Computed values

formula; symmetry; system; method; remark; frequency of the lowest Γ-point optical mode (negative values denote imaginary frequencies) [cm⁻¹]
Sc3BiSeTe5; Cm, no. 8; +2% biaxial strain in the (100) plane, other dimensions held; rVV10; -; 38.11
MgHg6Se5Te2; R3m; -2.4% biaxial strain in the (0001) plane, other dimensions held; PBEsol; -; 11.34
VRuFe4; F-43m, no. 216; -; r2SCAN; doubtful; 101.9
Ta3Nb4; I4/mmm, no. 139; -0.8% biaxial strain in the (001) plane; r2SCAN; -; 37.61